Simulation summary

NaSbSeS (P2/m) by CAM-B3LYP → photon energy at which the absorption coefficient reaches 10 μm⁻¹ 4.462 eV, power reflection coefficient at 589 nm 21.67 %, 589 nm refractive index 2.742, extinction coefficient k at 589 nm 0.000, 193 nm refractive index 3.537, extinction coefficient k at 193 nm 2.858
Ac4Cu2Ag2O4SeS3 (Fmm2) by HSEsol → calculated band-gap energy 2.25 eV
SnGe6Si (No. 6), In replacing Sn, 1/4 substitution by r2SCAN → a 7.068 Å, b-axis length 4.043 Å, lattice parameter c 7.085 Å, average distance from the dopant site to its 4 nearest neighbors 2.567 Å, volumetric strain based on volume per atom -0.353 %
MnCoAlB2 (Amm2), (010) surface, 5.8 Å film by SevenNet-l3i5 (machine-learned potential) → γ_surf 2.69 J m⁻²
Hf2NbSnS8 (No. 10) by HISS → density of states within about 0.4 eV of the Fermi energy 0.180 states/eV per atom
Cs2TeI4 (No. 139), neutral Cs monovacancy, relative to the pure elements, supercell of 28 atoms by PBEsol+D3(BJ) (remark: doubtful: it includes the strain energy of another functional's geometry) → formation energy E_f 3.98 eV
RuPt9Pd2 (No. 123), Au replacing Pt (site 1 of 4), 1/18 substitution by r2SCAN+D3(BJ)+SOC → density of states within about 0.4 eV of the Fermi energy 1.264 states/eV per atom
Al3BP3As (Pmm2), Sn substituting for P (next to 2 Al and 2 B), 1 in 12 by PBEsol (remark: doubtful: the moment doesn't fit the electron count, so bands are partly filled on this k-mesh) → net spin magnetisation per cell 0.532 μB, maximum spin magnetic moment on a single atom 0.062 μB
cinnabar-type HgO, Ge replacing O, 1/12 substitution by HSE06+D3 → a 3.685 Å, lattice parameter c 8.958 Å, average distance from the dopant site to its 2 nearest neighbors 2.476 Å, volumetric strain based on volume per atom 6.425 %
FeNiGa6 (No. 31) by PBEsol → theoretical density 7.212 g/cm^3, ⟨dNN⟩ 2.350 Å, a 6.379 Å, b-axis length 6.221 Å, lattice parameter c 6.184 Å, average distance from Ni to its 9 nearest neighbors 2.461 Å
Zr2V2C3N (No. 12) by PBEsol → density of states within about 0.4 eV of the Fermi energy 0.423 states/eV per atom
Fe3Ni4 (No. 71) by PBEsol → longitudinal sound velocity vl (polycrystalline) 6.254 km s⁻¹, polycrystalline shear wave velocity 3.377 km s⁻¹, elastic-constant Debye temperature TD 509.0 K
SnSi3 (P-4m2), As substituting for Sn (site 2 of 2), 1 in 6 by r2SCAN → a 4.008 Å, lattice parameter c 17.13 Å, average distance from the dopant site to its 4 nearest neighbors 2.459 Å, volumetric strain based on volume per atom -2.181 %
Cs3RbCd2Pb2 (Pm), Sn substituting for Pb (site 2 of 2), 1 in 8 by HISS → calculated largest gap near EF 0.624 eV, calculated energy of the lowest unoccupied state relative to the highest occupied state 0.624 eV
Au5Cu4(001) surface (No. 139), d_slab = 5.5 Å by HSE06 (remark: doubtful: it includes the strain energy of another functional's geometry) → γ_surf 1.14 J m⁻²
ScAg8Zn2 (No. 12) by PET-OMAD-S (machine-learned potential) → VRH shear modulus G 35.56 GPa, Hill-averaged Young's modulus 96.09 GPa, VRH Poisson's ratio 0.351, longitudinal sound velocity vl (polycrystalline) 4.024 km s⁻¹, polycrystalline shear wave velocity 1.927 km s⁻¹, elastic-constant Debye temperature TD 254.1 K